First-principles data

monoclinic In₄BiSb₃S₁₂ [Pm, #6]
functional: DFT-HSE06
remark: doubtful: it includes the strain energy of another functional's geometry
energy of mixing from InSbS3 and InBiS3 in the Pnma structure: 1.023 meV/atom